Simulation summary

AlPt2Y (Pnma) | r2SCAN | crystallographic density Dx 11.55 g/cm3 | formation energy ΔEcp relative to the most competing phases 39 meV atom⁻¹ | atomization energy per atom 6.01 eV per atom | DOS(EF) 0.50 per eV per atom